crystal & symmetry & system & functional & remark & result \\
\hline
orthorhombic Ga$_3$PAs$_2$ & Pmn2$_1$ & (100) facet, 7.9 Å thin film & HSE06@PBE & - & CBM depth below vacuum 3.74 eV \\
corundum vanadium sesquioxide & R$\bar{3}$c & (0001) facet, 4.7 Å thin film & PBEsol & - & mean density of states in a window of roughly ±0.2 eV centred on E$_F$ 0.728 states/eV per atom; DOS spin polarization near E$_F$ 64.72 %; largest single-site spin moment (m$_{max}$) 1.888 μB \\
rhombohedral ordered LiTa$_{0.5}$Nb$_{0.5}$O$_3$ & R3 & - & PBEsol & - & mean atomic volume 10.5 A^3/atom \\
tetragonal Fe$_2$AsCl & P4mm & nanosheet, 1-layer slab & PBEsol & - & mean density of states in a window of roughly ±0.2 eV centred on E$_F$ 0.391 states/eV per atom; DOS spin polarization near E$_F$ 38.89 %; largest single-site spin moment (m$_{max}$) 2.267 μB \\
Ru & - & (10-10) film, about 9 Å thick, with Ni for the outermost Ru & PBE & - & magnetization M 0.03 μ_B/atom \\
rhombohedral InSbSe$_3$ & R3m & - & rVV10 & - & orientationally averaged effective hole mass (harmonic average) 0.364 m_e \\
gallium(II) sulfide & - & nanosheet & PBEsol & - & CBM depth below vacuum 3.76 eV \\
cubic Cu$_3$Ni & Pm$\bar{3}$m & Mn$_{\mathrm{Cu}}$, with 8.33% manganese & WC & - & mean density of states in a window of roughly ±0.4 eV centred on E$_F$ 0.469 states/eV per atom; DOS spin polarization near E$_F$ -2.56 %; net spin magnetisation per cell 4.362 μB; largest single-site spin moment (m$_{max}$) 3.350 μB \\
orthorhombic ordered PtGe$_{0.5}$Si$_{0.5}$ & Pmn2$_1$ & (100) facet, 5.5 Å thin film & MACE-MPA-0 (machine-learned potential) & - & specific surface energy 1.19 J/m^2 \\
monoclinic ordered Mg$_{0.6}$Zn$_{0.4}$O & C2/m & (100) facet, 12.9 Å thin film & PBE+U & doubtful: it includes the strain energy of another functional's geometry & specific surface energy 2.55 J/m^2 \\
monoclinic Si$_4$C$_3$Ge & Cm & (010) facet, 4.8 Å thin film & PBE & - & specific surface energy 1.29 J/m^2 \\
hexagonal ZrReSi & P$\bar{6}$2m & - & PBEsol & - & E$_{form}$ -0.82 eV atom⁻¹ \\